{"formula": "SnGeS3", "sg": "P2_1/c, monoclinic", "case": "isolated sheet, 2 ML", "xc": "r2SCAN+rVV10", "harmonic mean of the directional hole effective masses [m_e]": 0.691}
{"formula": "Hf2S3Se", "sg": "Pm, monoclinic", "case": "isolated sheet, 4 ML", "xc": "optB88-vdW", "harmonic mean of the directional hole effective masses [m_e]": 0.235}
{"formula": "AlIn3Ge4O14", "sg": "R-3m, rhombohedral", "xc": "DFT-PBEsol", "harmonic mean of the directional hole effective masses [m_e]": 2.094}
{"formula": "LaSeO3F", "sg": "P21/m", "xc": "TASK", "harmonic mean of the directional hole effective masses [m_e]": 2.731}
{"formula": "Zn4SbPN6", "sg": "Cm, monoclinic", "xc": "WC", "harmonic mean of the directional hole effective masses [m_e]": 0.847, "energy of mixing ΔE_mix (reference states: Zn2PN3 and Zn2SbN3, both in space group Cmc21) [meV atom⁻¹]": 20.23}
{"formula": "CaSn2Br6", "sg": "C2/m, monoclinic", "case": "isolated sheet, 2 ML", "xc": "rVV10", "remark": "doubtful", "harmonic mean of the directional hole effective masses [m_e]": 1.823}
{"formula": "neodymium(III) bromide (NdBr3)", "sg": "Cmcm, orthorhombic", "case": "isolated sheet, 2 ML", "xc": "HSE06+D3(BJ)", "harmonic mean of the directional hole effective masses [m_e]": 0.557, "maximum site-projected spin moment [μ_B]": 2.850}
{"formula": "BaSr4O5", "sg": "C2/m, monoclinic", "xc": "DFT-r2SCAN", "remark": "doubtful", "harmonic mean of the directional hole effective masses [m_e]": 1.512}
{"formula": "Al3GaP3Sb", "sg": "Amm2, orthorhombic", "xc": "vdW-DF3-opt1", "harmonic mean of the directional hole effective masses [m_e]": 0.193}
{"formula": "Mg2VI6", "sg": "P-31m, trigonal", "case": "isolated sheet, 1L", "xc": "rVV10", "remark": "doubtful", "harmonic mean of the directional hole effective masses [m_e]": 3.097}
{"formula": "Ca4GeS5", "sg": "I4, tetragonal", "xc": "DFT-r2SCAN", "harmonic mean of the directional hole effective masses [m_e]": 0.801}
{"formula": "Cd5Se2STe2", "sg": "Imm2, orthorhombic", "xc": "DFT-PBEsol", "remark": "doubtful: the gap is so narrow that the bands may be inverted", "harmonic mean of the directional hole effective masses [m_e]": 0.413}
{"formula": "caesium silver bismuth chloride (Cs2AgBiCl6)", "sg": "I4/m, tetragonal", "xc": "DFT-r2SCAN", "remark": "doubtful", "harmonic mean of the directional hole effective masses [m_e]": 0.416}
{"formula": "Cs2Rb2TeSSe4", "sg": "Cm, monoclinic", "xc": "DFT-PBEsol", "harmonic mean of the directional hole effective masses [m_e]": 1.640, "energy of mixing ΔE_mix (reference states: Rb4TeSSe4 and Cs4TeSSe4, both in space group Cm) [meV atom⁻¹]": 4.199}
{"formula": "HfSHBr", "sg": "R3m, rhombohedral", "xc": "rev-vdW-DF2", "harmonic mean of the directional hole effective masses [m_e]": 0.949}
{"formula": "BaAg2SiSe2Te2", "sg": "Fmm2", "xc": "DFT-PBEsol", "remark": "doubtful: the gap is so narrow that the bands may be inverted", "harmonic mean of the directional hole effective masses [m_e]": 0.346}
{"formula": "Cu2HfS3", "sg": "C2/m, monoclinic", "xc": "DFT-r2SCAN", "remark": "doubtful", "harmonic mean of the directional hole effective masses [m_e]": 1.022}
{"formula": "In3Ga3STe5", "sg": "Cm, monoclinic", "case": "isolated sheet, 2 ML", "xc": "rVV10", "harmonic mean of the directional hole effective masses [m_e]": 2.659}
{"formula": "Bi2STeI2", "sg": "Pm, monoclinic", "case": "isolated sheet, 1L", "xc": "DFT (LDA)", "harmonic mean of the directional hole effective masses [m_e]": 0.657}
{"formula": "In3PAs2", "sg": "I-4m2, tetragonal", "xc": "DFT-r2SCAN", "harmonic mean of the directional hole effective masses [m_e]": 0.071}
{"formula": "AuN2Se", "sg": "P-1, triclinic", "xc": "r2SCAN+D3(BJ)", "remark": "doubtful", "harmonic mean of the directional hole effective masses [m_e]": 1.791}
{"formula": "Ge2SnN4", "sg": "R3m, rhombohedral", "xc": "DFT-PBEsol", "remark": "doubtful", "harmonic mean of the directional hole effective masses [m_e]": 1.148}
{"formula": "Sn2HfSiO6", "sg": "R3, rhombohedral", "xc": "r2SCAN+rVV10", "harmonic mean of the directional hole effective masses [m_e]": 0.471}
{"formula": "YLuF6", "sg": "Fm-3m", "xc": "DFT-PBEsol", "remark": "doubtful", "harmonic mean of the directional hole effective masses [m_e]": 4.308}